α-cristobalite SiO2(101) with 4.9 single silanols per nm², band of the rock of CH3 bonded to Si (the highest in wavenumber of 3 such; 3 modes per cell) at the reacting site before the step O-SiMe3* + Si2Cl6 → O-Si(SiCl3)Cl2* + SiMe3Cl (earlier: SiMe3(NMe2) binds at O-H and loses NMe2 as HNMe2; SiCl3 = trichlorosilyl), 1.6 nm² cell by PBEsol (remark: not checked against measurements) -> absolute IR intensity A per cell (E-field perpendicular to the surface) 37 km/mol